alpha-quartz SiO2 (P3221, #154), O–As defect pair (O_i–As_Si), charge state -1, C1 symmetry by RPBE at r²SCAN's lattice -> defect bond length d_O-Si from a single-k-point calculation in the 72-site supercell 1.698 Å
W2C (P-31m, #162), vacancy-assisted Co migration, substituting for W, as a complex with a vacant W site by optB86b-vdW on r²SCAN geometries (remark: the same calculation in r2SCAN missed its lab check; a lower path may be missing) -> Q at fixed vacancy concentration 2.37 eV
P + Sb system (two neutral atoms in free space), pair energy minus the sum of the isolated-atom energies, lowest state found by scalar-relativistic ωB97M-V (remark: not checked against measurements) -> pair interaction energy at an interatomic distance of 0.25 Å 8125.6 eV, pair interaction energy at an interatomic distance of 0.3 Å 5423.8 eV, pair interaction energy at an interatomic distance of 0.35 Å 3745.9 eV, pair interaction energy at an interatomic distance of 0.45 Å 1905.5 eV, pair interaction energy at an interatomic distance of 0.5 Å 1417.0 eV, pair interaction energy at an interatomic distance of 0.6 Å 839.0 eV
butanal adsorbed on hydroxylated α-Al2O3(0001), with 15.3 bridging OH per nm², non-dissociative adsorption, θ = 0.73 nm⁻² by r²SCAN+rVV10 -> net Bader charge of the adsorbate -0.01 e, vacuum level shift ΔE_vac due to adsorption -0.05 eV
CH2CO adsorbed on Mo(110) by detailed balance with unit sticking on optB88-vdW//rev-vdW-DF2 (remark: the same calculation in rev-vdW-DF2 missed its lab check on binding energies) -> log10 k_des (s⁻¹) at 200 °C -11.2, log10 k_des (s⁻¹) at 300 °C -6.2, log10 k_des (s⁻¹) at 400 °C -2.6
amorphous Al2O3 on amorphous InGaZnO4, In atom (bonded to 6 O at 2.09 to 2.37 Å; 4.6 Å into the amorphous InGaZnO4 from the interface) in a stack by HSE06 hybrid DFT (remark: one small model of the interface) -> IAO partial charge on In in the ground state 1.19 e
amorphous In-Zn oxide (In:Zn = 1:5), In atom (bonded to 6 O; 3.44 Å from the defect) at interstitial H (charge -1; as a hydroxyl; nearest metals Zn at 2.3 Å, Zn at 2.3 Å, Zn at 2.6 Å, Zn at 2.7 Å and Zn at 2.9 Å) by HSE06 on r²SCAN geometries (remark: such values missed their lab check, which had only other elements; a learned potential made the glass; it may ionize in a larger cell; metals trap two of the electrons, and in HSE06 such forms are almost never as stable as charge +1) -> indium-115 quadrupolar coupling C_Q 227 MHz
a 4-layer stack of BN in Ab Bc Ab Bc stacking, sites lettered from the bottom, anions in capitals by r²SCAN+rVV10 (remark: not checked against measurements) -> CBM weight on layer 1 from the bottom 8 %, CBM weight on layer 2 from the bottom 49 %, CBM weight on layer 3 from the bottom 30 %, CBM weight on layer 4 from the bottom 12 %
dissociation of an isolated Sn(allyl) molecule into atomic tin and an allyl radical by B2GP-PLYP-D3(BJ)//ωB97X-D3(BJ) (remark: not checked against measurements; an atom's spin-orbit lowering may be too small) -> BDE(0 K) 2.10 eV
gas-phase reaction Ti(OMe)3(OSiMe3) → Ti(OMe)3 + OSiMe3 by ωB97M-V//PBE0-D3(BJ) (remark: not checked against measurements; unsure, as CCSD(T) disagrees) -> bond dissociation enthalpy (BDE) at 298 K 453.4 kJ/mol, G(products) − G(reactants) at 298 K and 1 bar 391 kJ/mol, G(products) − G(reactants) at 500 K and 1 bar 345 kJ/mol, G(products) − G(reactants) at 700 K and 1 bar 300 kJ/mol
amorphous InGaZnO_x (In/Ga/Zn molar ratio 2/1/2), O atom (neighbours Zn at 1.91 Å (which has 4 O), Zn at 1.99 Å (3 O), In at 2.10 Å (6 O), Zn at 2.13 Å (5 O); 2.97 Å from the defect) at interstitial H (charge -1; as H on metal; nearest metals Zn at 1.6 Å, Zn at 1.7 Å, Ga at 2.8 Å, Zn at 3.3 Å and Ga at 3.3 Å) by HSE06 on r²SCAN geometries (remark: such values missed their lab check; a learned potential made the glass; usually not the lowest form at this charge) -> ¹⁷O NMR quadrupolar coupling parameter C_Q -2.59 MHz, quadrupolar asymmetry 0.57
amorphous InGaZnO_x (In/Ga/Zn molar ratio 3/1/2), In atom (bonded to 6 O; 3.98 Å from the defect) at interstitial H (charge -1; as a hydroxyl; nearest metals Ga at 2.4 Å, In at 2.6 Å, Zn at 2.7 Å, In at 2.7 Å and In at 2.9 Å) by LAK on r²SCAN geometries (remark: such values missed their lab check, which had only other elements; a learned potential made the glass; metals trap two of the electrons, and in HSE06 such forms are almost never as stable as charge +1; includes a lasting rearrangement of the glass) -> indium-115 quadrupolar coupling C_Q -138 MHz
gaseous MoSCl3, name: trichlorosulfidomolybdenum by ωB97M-V without VV10//ωB97X-D3(BJ) -> dipole moment 1.11 D
Σ11 (113)[1-10] symmetric tilt grain boundary in rock-salt MgO by r2SCAN meta-GGA (remark: not checked against measurements) -> γ_GB 2.734 J/m2, interfacial excess volume per unit area 1.11 Å
amorphous indium-zinc oxide (1:3 In:Zn), O atom (bonded to 1 In and 3 Zn; 2.77 Å from the defect) at an O vacancy holding one H (charge -1; as H on metal; the missing O was bonded to 2 In and 2 Zn; nearest metals Zn at 1.8 Å, In at 2.0 Å, In at 2.3 Å, Zn at 2.4 Å and Zn at 3.3 Å) by r2SCAN meta-GGA (remark: not checked against measurements; a learned potential made the glass; it may ionize in a larger cell; metals trap two of the electrons, and in HSE06 such forms are almost never as stable as charge +1; without the cell's charged background, about 0.2 eV higher per unit of positive charge; with the core hole its sign may differ) -> initial-state ΔBE(O 1s) vs. the O mean in the defect-free film -0.35 eV, initial-state O 1s core-level binding energy shift relative to the same atom in the defect-free structure -0.33 eV
hydroxylated monoclinic ZrO2(-111), with 4.5 bridging OH per nm², gain peak (mostly the O-H stretch of OH bonded to two Zr; the lower in wavenumber of 2 such) in the infrared difference spectrum (after less before, reacting groups only, field normal to the surface, 20 cm-1 line width) of the step O-H* + HfCl4 → O-HfCl3* + HCl, 1.3 nm² cell by r²SCAN+rVV10 (remark: not checked against measurements; the product may have lower forms) -> increase in infrared intensity per cell (equivalent single line of the same height) 22 km/mol
the gas-phase dissociative ionization e⁻ + SnCl → Sn + Cl⁺ + 2 e⁻ by CCSD(T)//ωB97X-D3(BJ) (remark: not checked against measurements; an atom's spin-orbit lowering may be too small) -> thermodynamic energy threshold E_thr at 0 K 16.70 eV
HfO2 cluster model Hf(OH)2F-OHf(OH)3 in the intermediate state of its Hf–O bond-breaking reaction with HCl in water, 3 further explicit waters, etchant at 1 mol/L, its parts already together, a path on which the metal first binds the new group; at this point: with the bond whole and a new group other than water on the metal by ωB97M-V/SMD//B3LYP-D4 -> Hf-O WBO (bond to leaving group) 0.45, charge of the central Hf in Knizia's intrinsic atomic orbital scheme 1.67 e, IAO charge on the leaving O -0.82 e, Wiberg index of the Hf–Cl bond just formed 0.62
AuAl (P21/m), jump of one host Au atom into a neighboring Au vacancy, 3.1 Å jump with fractional vector -0.12, 0, -0.48, from the 2e Au site whose nearest neighbor is Al at 2.61 Å to the 2e Au site whose nearest neighbor is Al at 2.59 Å, cell with β = 92° by LAK + a wind-force scattering model (remark: the same calculation in r2SCAN missed its lab check) -> electron-wind coefficient K = Z*_wind ρ for current along the jump (negative for a push along the electron flow) -43 micro-ohm cm
silicon (100)-(2×1) with a single hydrogen on each dimer atom, etch step (*Si)2(*SiH)SiF + HF(g) + HF(g) → (*Si)2SiF2 + *SiH2 + HF(g) (HF breaking the Si-Si dimer bond, with a second HF as the proton's relay), simulation cell with a 1.18 nm² cross-section parallel to the surface by ωB97M-V//r²SCAN+rVV10 with a CCSD(T) cluster correction (remark: r2SCAN+rVV10 missed its lab check on barriers) -> forward activation barrier starting from the adsorbed reactant 1.80 eV, energy of the transition state relative to the isolated reactants 1.18 eV
amorphous Si44N62H26 (a model of SiN:H at 20 at.% H concentration), reaction Si-H + H2 → Si-H + H2 of one molecule with one Si-H bond, a single 1.48 Å bond taken as typical, Si under attack has 1 Si–H and 3 Si–N bonds, leaving H is bonded to 1 Si by PBE0-D3(BJ) on r²SCAN+rVV10 geometries (remark: barely checked against measurements; the glass is a bond-switching model; other bonds change too; probably about 0.2 eV too low, to judge by coupled cluster on molecules) -> TS energy (relative to the isolated molecule and bare glass) 2.45 eV, activation energy E_a from the lowest-energy pre-reaction state at the bond 2.54 eV
bare Cu(111), ordered monolayer of the thiol C12H10S (R-SH → RS* + ½ H2, R = biphenyl-4-yl), 5.21 molecules per nm², 2 per cell by rev-vdW-DF2 (remark: without the metal adatoms that real thiolates bind) -> ⟨N_bonds⟩ (molecule–surface) 3 per molecule, average adsorbate–substrate bond length d(S–Cu) 2.31 Å
gaseous InCpMe2, name: (cyclopentadienyl)dimethylindium by ωB97M-V without VV10//ωB97X-D3(BJ) -> dipole moment 1.74 D
clean (100) surface of TiN, reaction Ru(tmm)(CO)3 → Ru(tmm)(CO)2* + CO* (Ru(tmm)(CO)3 = tricarbonyl(trimethylenemethane)ruthenium) at a full inhibitor layer of pyrrole (bound by pyrrole → C4H4N* + ½ H2; 3.9 per nm²), cell footprint 1.78 nm² by r²SCAN+rVV10 (remark: not checked against measurements; the inhibitors move aside, over an unknown barrier) -> ΔE, separated reactants → adsorbed products 0.54 eV
gaseous Mn(iPr-fmd)2, iPr-fmd: N,N'-diisopropylformamidinato by PBE0-D3(BJ) -> coordination bond length Mn-N, central atom to ligand 2.112 Å, intrinsic atomic orbital partial charge on the central manganese 1.29 e, net Bader charge on the Mn center 1.41 e
Gd-substituted polar orthorhombic ZrO2 with Gd on 6.25% of cation sites and 1.56% of the O sites vacant to compensate it, on a (001) polar-phase template at -2% epitaxial strain, in its own energetically favored orientation, one Zr30Gd2O63 quasirandom configuration by DFT (PBEsol) (remark: not checked against measurements) -> pseudocubic short-axis length 4.975 Å, pseudocubic lattice parameter b_pc, with a_pc ≤ b_pc ≤ c_pc 5.157 Å, max(a_pc, b_pc, c_pc) 5.292 Å
aqueous cleavage of the Si-F bond of Si(OSiH3)(OH)2-F (a cluster model of fluorinated SiO2) by acid hydrolysis with H3O⁺, 1 M etchant, 3 more waters treated explicitly, associative channel by r²SCAN-D4/SMD//B3LYP-D4 (remark: this method missed its lab check; probably too high, as the hydronium must stay beside the bond) -> Gibbs free energy barrier at 25 °C (largest rise from the reactants or any preceding minimum) 92.9 kJ/mol, base-10 logarithm of the per-bond Eyring rate in s⁻¹ at 25 °C and an etchant concentration of 1 mol L⁻¹ -3.5
O2 adsorbed on amorphous Si2N2O with 1.7 NH2, 3.4 OH and 3.4 NH per nm², coverage 0.85 per nm², reacted: split into O (on N) and O (on Si), 1 O-O bond opened by HSE06-D3//r²SCAN+rVV10 (remark: not checked against measurements; one small patch, and a learned potential made the glass; the surface is metastable, as it has a lower form; other products may be lower) -> energy change on reactive adsorption of the gas-phase molecule (negative if exothermic) 0.05 eV
Ru + W system (two neutral atoms in free space), pair energy minus the sum of the isolated-atom energies, lowest state found by scalar-relativistic Hartree-Fock (remark: not checked against measurements) -> pair interaction energy at an interatomic distance of 0.8 Å 641.5 eV, pair interaction energy at an interatomic distance of 0.9 Å 377.2 eV, pair interaction energy at an interatomic distance of 1 Å 224.7 eV
the reaction SiHI3* → SiI3* + H* on Si-terminated tetragonal WSi2(112) by rev-vdW-DF2 (remark: this method missed its lab check; a pose with a barely broken bond is lower; further bonds break past the saddle) -> energy barrier for the surface reaction from the adsorbed initial state 0.17 eV
AlCl3F* → AlCl2F* + Cl* step on the Al-terminated γ-TiAl(110) slab by RPBE//rev-vdW-DF2 (remark: this method puts whole depositions too far uphill) -> reaction energy E_rxn, non-interacting separate adsorbates -0.27 eV
aqueous-phase hydrolysis of the Al-As linkage by H3O⁺ in the AlCl2(H2O)-AsH2 cluster representing AlAs, hydrolysis reaction, 3 additional explicit waters, etchant concentration 1 mol/L by ωB97M-V/SMD//B3LYP-D4 (remark: this method missed its lab check; includes the metal's uptake of water; the metal may hold too few waters) -> reactant complex (RC) electronic energy relative to infinitely separated reactants -51.0 kJ/mol, electronic energy of the first transition state relative to the separated reactants (H transfer) -12.4 kJ/mol, electronic energy of the intermediate relative to the separated reactants (with the bond whole and no new group other than water on the metal) -131.4 kJ/mol, ΔE(TS2, Al–As cleavage) relative to separated reactants -126.3 kJ/mol, ΔE_el(separated reactants → product complex) -139.3 kJ/mol